Simulation summary

r2SCAN predicts that the recoil ejection of S from the surface of ruthenium (0001) (clean starting surface, added sulfur coverage 1.3 nm⁻²) (T = 0 K, cell area A = 0.76 nm², outward recoil ⊥ surface, outermost S bound to 3 substrate Ru atoms) has a mean length of its S-Ru bonds to the surface before the kick of 2.31 Å, a Bader charge on the kicked S atom before the kick of -0.46 e and an average QTAIM charge of the Ru atoms directly bonded to it before the impulse of 0.07 e.